DFT results

| Compound | System | Functional | Remark | Formation energy of the added H (relative to H2 at 0 K, uncorrected) [eV] |
|---|---|---|---|---|
| ferroelectric o-phase (Pca21) Hf₀.₅Zr₀.₅O₂ (111) layer between two grounded Ru (0001) contacts | 6 cation planes thick, ordered alloy, hcp Ru strained to fit the film, abrupt single-domain model, polarization counted from cubic fluorite, polarized from bottom to top, with one added H atom just above cation plane 5 from the bottom (by its place in the cubic fluorite), one per 45 Å², neutral cell | PBEsol with a finer k-mesh on r2SCAN+rVV10 geometries | not checked against measurements | 0.37 |